DFT results

orthorhombic perovskite CaCrO3 by optPBE-vdW (remark: not the ground state) → total magnetic moment per atom 0.40 Bohr magnetons per atom
Co5Cu2 (Immm), (100) surface, 3.7 Å slab by DFT (PBEsol) → total magnetic moment per atom 1.29 Bohr magnetons per atom
Fe2Co3 (R-3m), (0001) surface, 12.1 Å film by HSE06 hybrid DFT → total magnetic moment per atom 2.34 Bohr magnetons per atom
PbMn2O6 (P-31m), (11-20) surface, 9.8 Å slab by DFT (PBEsol) (remark: not the ground state) → total magnetic moment per atom 0.45 Bohr magnetons per atom
ordered TaW4.5Mo0.5, film, in (10-10) orientation,, slab thickness ca. 8 Å, Miller indices {211} in the underlying cubic lattice, Co substitution at the outermost W positions by HSE06 hybrid DFT → total magnetic moment per atom 0.43 Bohr magnetons per atom
Ni5O8 (C2/m) by HSE12s (remark: not the ground state) → total magnetic moment per atom 0.31 Bohr magnetons per atom
ZrMnGe (Pnma), (010) surface, 5.6 Å slab by SCAN+rVV10 → total magnetic moment per atom 0.92 Bohr magnetons per atom
Co2Pt2NiAl, film, in (010) orientation,, thickness ≈ 7 Å, indices referred to the ordered cell, Ru substituted for the outermost Al by DFT (PBEsol) → total magnetic moment per atom 0.85 Bohr magnetons per atom